Q: What does PBEsol give for a freestanding 1.19 nm (0001) film of cobalt (space group P63/mmc) (6 atomic layers, with 9.6 F atoms/nm² adsorbed in an ordered layer on the top face, 300 K, current along [11-20]) (remark: not checked against measurements; for the clean film: a lower magnetic state may have been missed)?
A: The ballistic conductance normalised by that of the bare film for the same transport direction is 0.759.

Task: estimate the RPBE on rescaled r2SCAN geometries result for a freestanding 0.57 nm (001) film of tantalum phosphide (space group I41md) (4 atomic layers, unlike faces with the top one Ta-terminated, with 9 N atoms/nm² adsorbed in an ordered layer on the top face, 300 K, current along the more conductive in-plane <100> axis) (remark: not checked against measurements; for the clean film: functionals differ widely on its moments).
Answer: ballistic conductance normalised by that of the bare film for the same transport direction 1.29